First-principles data

Neutral Zr_{Y} (site 2 of 3) in Y5ZrSb6 (space group C2/m) (36-atom cell, from the pure elements) was studied in r2SCAN, where its ΔEf equals 1.64 eV.
Within LDA, neutral v_{F} (site 2 of 3) in CrOF3 (space group P4_1) (40-atom cell, from the pure elements) (remark: doubtful: it includes the strain energy of another functional's geometry) is found to have a ΔEf of 3.67 eV.
Within HSE06, a neutral Al-on-As antisite in Ti6AlAs2 (space group P31m) (27-atom cell, from the pure elements) (remark: doubtful: it includes the strain energy of another functional's geometry) is found to have a ΔEf of 2.64 eV.
Within PBEsol, neutral v_{Sn} (site 2 of 3) in Ca2CoSn8 (space group P4/mmm) (33-atom cell, from the pure elements) is found to have a ΔEf of 0.77 eV.
Neutral v_{Al} (4-fold site) in ZnAl5S8 (space group I-4m2) (28-atom cell, from the pure elements) was studied in r2SCAN, where its ΔEf equals 0.27 eV.
Within SG4, neutral v_{Al} (next to 6 Al, 2 Pt and 6 Rh) in Rh5PtAl6 (space group Cmmm) (36-atom cell, from the pure elements) (remark: doubtful: it includes the strain energy of another functional's geometry) is found to have a ΔEf of 2.46 eV.
Within HSE06, neutral Mg_{Al} (site 2 of 4) in Mg3LaAl8 (space group P3) (36-atom cell, from the pure elements) (remark: doubtful: it includes the strain energy of another functional's geometry) is found to have a ΔEf of 0.46 eV.
Neutral B_{i} in ZrTaSi (space group P4/nmm) (24-atom cell, from the pure elements) was studied in rev-vdW-DF2 (remark: doubtful: it includes the strain energy of another functional's geometry), where its ΔEf equals 0.98 eV.
Within PET-OMat-S (machine-learned potential), neutral H_{i} in Ba2Rh (space group P-3m1) (27-atom cell, Ba-rich) is found to have a ΔEf of -0.57 eV.
Within PET-OMat-S (machine-learned potential), neutral v_{As} (site 2 of 7) in Ga2Al5As7 (space group R3m) (42-atom cell, from the pure elements) is found to have a ΔEf of 2.95 eV.
Neutral v_{Sb} (site 3 of 3) in In5GaSb6 (space group P1) (36-atom cell, from the pure elements) was studied in r2SCAN+SOC (remark: doubtful: it includes the strain energy of another functional's geometry), where its ΔEf equals 2.67 eV.
Neutral v_{Te} in PuNTe (space group P4/nmm) (24-atom cell, from the pure elements) was studied in rVV10, where its ΔEf equals 0.80 eV.